First-principles data

Within DFT (r2SCAN), NbVAu [Cm] is found to have a ⟨q<sub>Bader</sub>⟩(Nb) of 0.69 e, a ⟨q<sub>Bader</sub>⟩(V) of 0.68 e and a ⟨q<sub>Bader</sub>⟩(Au) of -1.38 e.
AlTi<sub>2</sub>B<sub>2</sub> [Cmmm] was studied in DFT (r2SCAN), where its ⟨q<sub>Bader</sub>⟩(Ti) equals 1.31 e, its ⟨q<sub>Bader</sub>⟩(Al) equals 0.27 e and its ⟨q<sub>Bader</sub>⟩(B) equals -1.45 e.
TlDy<sub>2</sub> [Pmmn] was studied in DFT (r2SCAN), where its ⟨q<sub>Bader</sub>⟩(Dy) equals 1.07 e and its ⟨q<sub>Bader</sub>⟩(Tl) equals -2.13 e.
Within DFT (r2SCAN), Zn<sub>4</sub>RhY<sub>5</sub> [P4/mmm] is found to have a ⟨q<sub>Bader</sub>⟩(Y) of 1.51 e, a ⟨q<sub>Bader</sub>⟩(Rh) of -1.88 e and a ⟨q<sub>Bader</sub>⟩(Zn) of -1.42 e.
Au<sub>15</sub>Pd<sub>2</sub>Ca<sub>2</sub> [R-3m] was studied in DFT (r2SCAN), where its ⟨q<sub>Bader</sub>⟩(Ca) equals 1.54 e, its ⟨q<sub>Bader</sub>⟩(Pd) equals -0.05 e and its ⟨q<sub>Bader</sub>⟩(Au) equals -0.20 e.
Within DFT (r2SCAN), Pd<sub>2</sub>Rh<sub>2</sub>La<sub>3</sub>Ge<sub>4</sub> [Immm] is found to have a ⟨q<sub>Bader</sub>⟩(La) of 1.59 e, a ⟨q<sub>Bader</sub>⟩(Rh) of -0.66 e, a ⟨q<sub>Bader</sub>⟩(Pd) of -0.94 e and a ⟨q<sub>Bader</sub>⟩(Ge) of -0.40 e.
CuCaBaF<sub>6</sub> [Imma] was studied in r2SCAN+U, where its ⟨q<sub>Bader</sub>⟩(Ba) equals 1.75 e, its ⟨q<sub>Bader</sub>⟩(Ca) equals 1.70 e, its ⟨q<sub>Bader</sub>⟩(Cu) equals 1.43 e and its ⟨q<sub>Bader</sub>⟩(F) equals -0.81 e.
UNa<sub>2</sub>S<sub>3</sub> [C2/m] was studied in DFT (r2SCAN), where its ⟨q<sub>Bader</sub>⟩(Na) equals 0.87 e, its ⟨q<sub>Bader</sub>⟩(U) equals 2.10 e and its ⟨q<sub>Bader</sub>⟩(S) equals -1.28 e.